gas-phase protolysis Rh(C2H4)2(acac) + HBr → Rh(C2H4)2Br + Hacac, Hacac: acetylacetone (enol), acac: acetylacetonate by transition-state theory with Eckart tunneling on PBE0-D3(BJ)//ωB97X-D3(BJ) (remark: the same calculation in ωB97M-V missed its lab check on rates) → log₁₀[k∞(100 °C)/(cm³ molec⁻¹ s⁻¹)] -14.7, log₁₀[k∞(200 °C)/(cm³ molec⁻¹ s⁻¹)] -14.4, log₁₀[k∞(300 °C)/(cm³ molec⁻¹ s⁻¹)] -14.1, log₁₀[k∞(400 °C)/(cm³ molec⁻¹ s⁻¹)] -14.0
gas-phase ligand exchange MoHCp(CO)3 + SiH2Cl2 → MoCpCl(CO)3 + SiH3Cl by transition-state theory with Eckart tunneling on r2SCAN-D4//ωB97X-D3(BJ) (remark: not checked against measurements; part of the path wasn't followed, so the barrier may be higher) → log₁₀[k∞(100 °C)/(cm³ molec⁻¹ s⁻¹)] -37.8, log₁₀[k∞(200 °C)/(cm³ molec⁻¹ s⁻¹)] -33.0, log₁₀[k∞(300 °C)/(cm³ molec⁻¹ s⁻¹)] -29.8, log₁₀[k∞(400 °C)/(cm³ molec⁻¹ s⁻¹)] -27.6
gas-phase ligand exchange Ir(Me-amd)(CO)2 + SiH3N(CH3)2 → Ir(N(CH3)2)(CO)2 + SiH3N(C(CH3)(NCH3))(CH3), Me-amd: N,N'-dimethylacetamidinate by transition-state theory with Eckart tunneling on ωB97M-V//ωB97X-D3(BJ) (remark: not checked against measurements; a far lower saddle may exist) → log₁₀[k∞(100 °C)/(cm³ molec⁻¹ s⁻¹)] -26.6, log₁₀[k∞(200 °C)/(cm³ molec⁻¹ s⁻¹)] -24.5, log₁₀[k∞(300 °C)/(cm³ molec⁻¹ s⁻¹)] -23.2, log₁₀[k∞(400 °C)/(cm³ molec⁻¹ s⁻¹)] -22.2
the gas-phase protolysis SiCl2(OCH3)2 + CH3OH → SiCl(OCH3)3 + HCl by transition-state theory with Eckart tunneling on PBE0-D3(BJ)//ωB97X-D3(BJ) (remark: the same calculation in ωB97M-V missed its lab check on rates; part of the path wasn't followed, so the barrier may be higher) → log₁₀[k∞(100 °C)/(cm³ molec⁻¹ s⁻¹)] -23.8, log₁₀[k∞(200 °C)/(cm³ molec⁻¹ s⁻¹)] -21.9, log₁₀[k∞(300 °C)/(cm³ molec⁻¹ s⁻¹)] -20.6, log₁₀[k∞(400 °C)/(cm³ molec⁻¹ s⁻¹)] -19.7